Calculated properties

1. K3BaCu7S6 (space group C2/m), electrons: HSE06 with spin–orbit coupling Seebeck coefficient at 900 K and a carrier concentration of 1e+18 cm⁻³ -580 uV/K, Seebeck coefficient at 900 K and a carrier concentration of 1e+19 cm⁻³ -399 uV/K, Seebeck coefficient at 900 K and a carrier concentration of 1e+20 cm⁻³ -202 uV/K, Seebeck coefficient at 900 K and a carrier concentration of 1e+21 cm⁻³ -43 uV/K
2. BaZn2Si2O7 (space group Cmcm), holes: r2SCAN with spin–orbit coupling Seebeck coefficient at 900 K and a carrier concentration of 1e+18 cm⁻³ 763 uV/K, Seebeck coefficient at 900 K and a carrier concentration of 1e+19 cm⁻³ 565 uV/K, Seebeck coefficient at 900 K and a carrier concentration of 1e+20 cm⁻³ 367 uV/K, Seebeck coefficient at 900 K and a carrier concentration of 1e+21 cm⁻³ 173 uV/K
3. orthorhombic Ge₂LiN₃ (space group No. 36), conduction-band electrons: HSE06 with spin–orbit coupling Seebeck coefficient at 900 K and a carrier concentration of 1e+18 cm⁻³ -490 uV/K, Seebeck coefficient at 900 K and a carrier concentration of 1e+19 cm⁻³ -294 uV/K, Seebeck coefficient at 900 K and a carrier concentration of 1e+20 cm⁻³ -123 uV/K
4. Mg4TeSe3 (space group R3m), electrons: HSE06 with spin–orbit coupling Seebeck coefficient at 900 K and a carrier concentration of 1e+18 cm⁻³ -438 uV/K, Seebeck coefficient at 900 K and a carrier concentration of 1e+19 cm⁻³ -246 uV/K, Seebeck coefficient at 900 K and a carrier concentration of 1e+20 cm⁻³ -94 uV/K
5. orthorhombic NbRhSi (space group No. 62), holes in the valence band: HSE06 with spin–orbit coupling Seebeck coefficient at 900 K and a carrier concentration of 1e+18 cm⁻³ 8 uV/K, Seebeck coefficient at 900 K and a carrier concentration of 1e+19 cm⁻³ 8 uV/K, Seebeck coefficient at 900 K and a carrier concentration of 1e+20 cm⁻³ 9 uV/K, Seebeck coefficient at 900 K and a carrier concentration of 1e+21 cm⁻³ 20 uV/K
6. NaCl-type BiPr, conduction-band electrons: r2SCAN with spin–orbit coupling (remark: The undoped crystal's own electrons and holes change the coefficient by 10 μV/K or more up to 10²¹ per cm³ at 300 K, up to 10²¹ at 600 K and up to 10²¹ at 900 K, and the second set's often at heavier doping and lower temperature too. Those values hang on the overlap, and on giving electrons and holes the same relaxation time. r2SCAN can close a real gap. In the DFT code and without spin-orbit coupling, HSE06 gives these bands no gap) Seebeck coefficient at 900 K and a carrier concentration of 1e+18 cm⁻³ -27 uV/K, Seebeck coefficient at 900 K and a carrier concentration of 1e+19 cm⁻³ -27 uV/K, Seebeck coefficient at 900 K and a carrier concentration of 1e+20 cm⁻³ -29 uV/K, Seebeck coefficient at 900 K and a carrier concentration of 1e+21 cm⁻³ -36 uV/K
7. SrCaMgSbP (space group Cmc21), holes: r2SCAN with spin–orbit coupling (remark: The undoped crystal's own electrons and holes change the coefficient by 10 μV/K or more up to 10¹⁸ per cm³ at 900 K, and the second set's often at heavier doping and lower temperature too. Those values hang on the gap, and on giving electrons and holes the same relaxation time. r2SCAN usually makes a gap too narrow. HSE06 gives these bands a gap of 1.39 eV) Seebeck coefficient at 900 K and a carrier concentration of 1e+18 cm⁻³ 641 uV/K, Seebeck coefficient at 900 K and a carrier concentration of 1e+19 cm⁻³ 453 uV/K, Seebeck coefficient at 900 K and a carrier concentration of 1e+20 cm⁻³ 261 uV/K, Seebeck coefficient at 900 K and a carrier concentration of 1e+21 cm⁻³ 106 uV/K
8. CaS3O10 (space group P21/c), electrons: HSE06 with spin–orbit coupling Seebeck coefficient at 900 K and a carrier concentration of 1e+18 cm⁻³ -627 uV/K, Seebeck coefficient at 900 K and a carrier concentration of 1e+19 cm⁻³ -429 uV/K, Seebeck coefficient at 900 K and a carrier concentration of 1e+20 cm⁻³ -235 uV/K, Seebeck coefficient at 900 K and a carrier concentration of 1e+21 cm⁻³ -62 uV/K
9. tetragonal CuIn₃P₂Te₂ (space group No. 115), holes in the valence band: r2SCAN with spin–orbit coupling (remark: The undoped crystal's own electrons and holes change the coefficient by 10 μV/K or more up to 10¹⁹ per cm³ at 600 K and up to 10¹⁹ at 900 K, and the second set's often at heavier doping and lower temperature too. Those values, of which some even have their sign reversed, hang on the gap, and on giving electrons and holes the same relaxation time. r2SCAN usually makes a gap too narrow. HSE06 gives these bands a gap of 0.66 eV) Seebeck coefficient at 900 K and a carrier concentration of 1e+18 cm⁻³ -113 uV/K, Seebeck coefficient at 900 K and a carrier concentration of 1e+19 cm⁻³ 115 uV/K, Seebeck coefficient at 900 K and a carrier concentration of 1e+20 cm⁻³ 268 uV/K, Seebeck coefficient at 900 K and a carrier concentration of 1e+21 cm⁻³ 120 uV/K
10. hexagonal GePd₂, conduction-band electrons: HSE06 with spin–orbit coupling Seebeck coefficient at 900 K and a carrier concentration of 1e+18 cm⁻³ 8 uV/K, Seebeck coefficient at 900 K and a carrier concentration of 1e+19 cm⁻³ 8 uV/K, Seebeck coefficient at 900 K and a carrier concentration of 1e+20 cm⁻³ 8 uV/K, Seebeck coefficient at 900 K and a carrier concentration of 1e+21 cm⁻³ 7 uV/K
11. Y2ZrO5 (space group Pnma), holes: r2SCAN with spin–orbit coupling Seebeck coefficient at 900 K and a carrier concentration of 1e+18 cm⁻³ 759 uV/K, Seebeck coefficient at 900 K and a carrier concentration of 1e+19 cm⁻³ 561 uV/K, Seebeck coefficient at 900 K and a carrier concentration of 1e+20 cm⁻³ 365 uV/K, Seebeck coefficient at 900 K and a carrier concentration of 1e+21 cm⁻³ 182 uV/K
12. monoclinic Ag₃AsO₄ (space group No. 15), conduction-band electrons: HSE06 with spin–orbit coupling Seebeck coefficient at 900 K and a carrier concentration of 1e+18 cm⁻³ -537 uV/K, Seebeck coefficient at 900 K and a carrier concentration of 1e+19 cm⁻³ -341 uV/K, Seebeck coefficient at 900 K and a carrier concentration of 1e+20 cm⁻³ -159 uV/K